{"compound": "Al₂PbSrO₆", "space_group": "Fm3̄m, no. 225", "method": "RPA@r2SCAN", "remark": "doubtful: the cell and its end members may not have kept one structure", "energy of mixing from SrAlO3 and PbAlO3 in the Pm-3m structure [meV/atom]": -11.44}